GFN1-xTB (tight binding) gives ordered Sn0.25Si0.5Ge0.25 in R3m an E_mix (ref. SnSi3 and SnGe3, both R3m) of -30.42 meV per atom.